Simulation summary

Q: What does DFT-r2SCAN give for a disordered solid solution of CoNiB in I4/mcm, no. 140?
A: The mixing energy is 24.8 meV/atom, the interaction parameter is 0.149 eV per shared site, the net spin moment is 0.50 μB/atom, the density is 8.28 g/cm³ and the volume above Vegard's law is 0.3 %.

Task: estimate the DFT-r2SCAN result for Sc6Ir7Al16(111) surface in Fm-3m, no. 225 (3 Sc termination above 3 Al).
Answer: work function 3.52 eV

Task: estimate the DFT-r2SCAN result for the (10-11) surface of C14 HfFe2 in P63/mmc (ending in half a plane of Fe over 2 Fe).
Answer: moment within spheres of topmost atoms (Fe) 2.92 μB and moment within spheres of topmost atoms (Hf) 0.54 μB

Q: What does DFT-r2SCAN give for ullmannite-type PdSbS(100) surface in P2_13, no. 198 (SbS termination above Pd)?
A: The outer atoms move out from slab middle (S) is -0.06 Å and the outer atoms move out from slab middle (Sb) is 0.02 Å.

Task: estimate the DFT-r2SCAN result for interstitial O (O(i)) diffusion in aluminium.
Answer: migration barrier (in all three dimensions) 1.23 eV

Q: What does DFT-r2SCAN give for B20 manganese monogermanide(110) surface (Ge termination above MnGe)?
A: The surface energy is 0.87 J/m².

Task: estimate the DFT-HSE06 result for α-copper(II) diphosphate(110) surface in C2/c, no. 15 (3 O termination above Cu, from the bulk band edges).
Answer: ionization potential 8.05 eV

Task: estimate the DFT-r2SCAN result for ordered Ge0.25Si0.75(100) surface in P-4m2, no. 115 (a half layer of Si termination above GeSi).
Answer: work function 5.20 eV